First-principles data

[r2SCAN+rVV10] C₃S₂Cl₄ (space group #14): average Bader volume of C = 9.2 Å³, average Bader volume of S = 22.6 Å³, average Bader volume of Cl = 29.2 Å³
[r²SCAN] AuRhSr₃ (space group #14): average Bader volume of Sr = 23.4 Å³, average Bader volume of Rh = 41.5 Å³, average Bader volume of Au = 46.5 Å³
[r²SCAN] Zn₂Rh₇Sr₃ (space group #166): average Bader volume of Sr = 16.8 Å³, average Bader volume of Rh = 20.0 Å³, average Bader volume of Zn = 13.3 Å³
[r²SCAN] AlV₂B₆ (space group #191): average Bader volume of V = 8.3 Å³, average Bader volume of Al = 3.7 Å³, average Bader volume of B = 8.6 Å³
[r²SCAN] ZnAuPtPd (space group #216): average Bader volume of Pd = 15.5 Å³, average Bader volume of Pt = 18.2 Å³, average Bader volume of Au = 16.8 Å³, average Bader volume of Zn = 11.0 Å³
[r²SCAN] Zn₂Ag₅Ca₅ (space group #12): average Bader volume of Ca = 15.7 Å³, average Bader volume of Ag = 34.3 Å³, average Bader volume of Zn = 23.6 Å³
[r²SCAN] Sn₃Zn₅Ba₂ (space group #72): average Bader volume of Ba = 27.2 Å³, average Bader volume of Zn = 19.9 Å³, average Bader volume of Sn = 30.5 Å³
[r²SCAN] CaNi3B2 (space group P6/mmm): average Bader volume of Ca = 11.5 Å³, average Bader volume of Ni = 12.0 Å³, average Bader volume of B = 9.0 Å³
[r²SCAN] SrTm2S4 (space group Pnma): average Bader volume of Sr = 18.7 Å³, average Bader volume of Tm = 14.4 Å³, average Bader volume of S = 29.7 Å³
[r²SCAN] BaPtGe2Si (space group I4mm): average Bader volume of Ba = 23.6 Å³, average Bader volume of Pt = 24.5 Å³, average Bader volume of Ge = 18.9 Å³, average Bader volume of Si = 18.9 Å³
[r²SCAN] Ag₂EuSiS₄ (space group #23): average Bader volume of Ag = 20.3 Å³, average Bader volume of Eu = 21.1 Å³, average Bader volume of Si = 5.6 Å³, average Bader volume of S = 26.4 Å³
[r2SCAN+rVV10] SbP2 (space group C2/m): average Bader volume of Sb = 30.2 Å³, average Bader volume of P = 22.0 Å³
[r²SCAN] Fe4Ir2InSi (space group P-4m2): average Bader volume of Fe = 11.0 Å³, average Bader volume of Ir = 19.5 Å³, average Bader volume of In = 14.5 Å³, average Bader volume of Si = 10.4 Å³
[r²SCAN] RhFeP₆ (space group #12): average Bader volume of Fe = 10.3 Å³, average Bader volume of Rh = 15.6 Å³, average Bader volume of P = 16.1 Å³
[r2SCAN+U] NpAg₆Cl₁₂ (space group #148): average Bader volume of Ag = 19.9 Å³, average Bader volume of Np = 18.4 Å³, average Bader volume of Cl = 28.4 Å³
[r²SCAN] CaBi₆O₂₀P₄ (space group #2): average Bader volume of Ca = 11.9 Å³, average Bader volume of Bi = 18.1 Å³, average Bader volume of P = 2.8 Å³, average Bader volume of O = 14.4 Å³